formula & method & remark & Ta-N bond length within the adsorbate [Å] \\
\hline
Ta(NH2)(HI)I4 adsorbed on the N termination of epsilon-TaN(10-11) & rev-vdW-DF2 & some starts fell apart, so it may be short-lived & 1.95 \\